DFT-LDA run on CaCuBi [P63/mmc], compare: mixture finished: volume in LDA = 22.95 Å³ per atom, formation energy in LDA = -0.523 eV per atom
r2SCAN meta-GGA run on CrIrO6 [R-3] finished: formation energy = -1.0 eV/atom
HSE06 hybrid DFT run on Mg4NiMn3O8 [C222] finished: magnetic moment = 0.0 μB/atom
r²SCAN+U run on Er6Mn5O18 [P21/c] finished: shear modulus = 75 GPa, Young's modulus = 197 GPa
r2SCAN meta-GGA run on Zr4Mo3Mn5 [P-6m2] finished: largest atomic moment = 3.42 μB, magnetisation = 0.00 T, size of the spin polarisation at Fermi level = 0.00 %, lead of parallel spins over the best other order = -153 meV per magnetic atom
r2SCAN meta-GGA run on TaRu3B(3 1 0) slab [Pm-3m] finished: work function = 4.5 eV
DFT (PBEsol) run on ScHf2O6 [P-62m] finished: bulk modulus = 252 GPa
r²SCAN+U run on BaCa2V18O48 [P-1] finished: magnetic moment = 0.0 μB/atom
r2SCAN meta-GGA run on CaBi2ZrS6 [P-3m1] finished: magnetic moment = 0.0 μB/atom
r2SCAN meta-GGA run on FeSe2 [P-421m] finished: shear modulus = 7 GPa, Young's modulus = 18 GPa
r²SCAN+rVV10 run on Rh3SbTe5 [Cm] finished: formation energy = -0.5 eV/atom
r²SCAN+rVV10 run on PdTe4 [P1] finished: formation energy = -0.2 eV/atom
r2SCAN meta-GGA run on Pd6C [C2/m] finished: volume = 14 Å³/atom
r²SCAN+rVV10 run on CuAl2Sn2P5 [C2] finished: formation energy = -0.4 eV/atom
r2SCAN meta-GGA run on BaAu2NbS4 [P-1] finished: largest atomic moment = 0.31 μB, magnetisation = 0.00 T, lead of parallel spins over the best other order = -27 meV per magnetic atom
r²SCAN+U run on Li2V3O5 [C2/m] finished: shear modulus = 104 GPa, Young's modulus = 253 GPa
PBEsol+DMFT at 600 K with a fixed double counting, paramagnetic run on VRh [Pm-3m], double counting: fixed, bands: pbesol, kelvin: 600 finished: paramagnet's gap by DMFT = 0.0 eV, mass enhancement by DMFT = 1.85, electronic heat capacity coefficient γ by DMFT, per formula unit = 27.0 mJ/(mol K²), paramagnet's largest lasting local moment along one axis by DMFT = 1.11 μB, largest instantaneous local moment along one axis by DMFT = 2.14 μB
HSE06 hybrid DFT run on diboron trisulfide [Cc] finished: theoretical least direct gap = 3.70 eV
r2SCAN meta-GGA run on BaMnSc2S5 [Cmcm] finished: magnetic moment = 0.0 μB/atom
r²SCAN+rVV10 run on GeTeSe4 [C2/m] finished: volume = 28 Å³/atom
r2SCAN meta-GGA run on Sc2FeRh4AlB2 [Pmc21] finished: density = 7.82 g/cm³, energy above competing phases = 82 meV/atom, cohesive energy = 5.88 eV/atom, states at Fermi level = 0.30 per eV per atom
r2SCAN meta-GGA run on ZnO [F-43m] finished: formation energy = -1.6 eV/atom [experiment: ZnO (zincite, P63mc): formation enthalpy = -348.3 kJ/mol, or -1.805 eV/atom (298 K)]
r2SCAN meta-GGA run on In4Hf3O12 [R3] finished: electronic permittivity by r2SCAN = 4.41
r2SCAN meta-GGA run on BaGa2GeTe5 [C2] finished: magnetic moment = 0.0 μB/atom